Task: estimate the rev-vdW-DF2 result for orthorhombic AsGe₂PRu₄Sr₂ (Amm2, No. 38) (+1% biaxial strain in the (100) plane).
Answer: N(E) within ~0.2 eV of EF 0.453 states/eV per atom